r²SCAN+rVV10 predicts that a surface N atom (bonded to 2 Si, and to Si of the adsorbate; 0.1 Å below the adsorbate-free surface's top heavy atom) beside reacted SiMe3Cl (split into C3H8Si (on N and Si), H (on N) and Cl (on Si)) on pristine β-Si3N4(0001) (coverage 0.67 per nm²) (remark: the surface is metastable, as it has a lower form; other products may be lower) has a N-Si bond length (min) of 1.72 angstrom, a longest N–Si bond length of 1.76 angstrom and an interatomic distance of the N-Si bond (substrate to adsorbate) of 1.80 angstrom.